Computed values

PBE+D3(BJ) predicts that a sheet of TaSe2 in C2/m (1 layer) has a density of states within about 0.2 eV of the Fermi level of 0.531 states/eV per atom.

DFT (PBEsol) gives a neutral missing sulfur atom (4-fold site) in BaMo₆S₈ in R-3, #148 (supercell size: 30 atoms) a density of states within about 0.4 eV of the Fermi level of 0.536 states/eV per atom.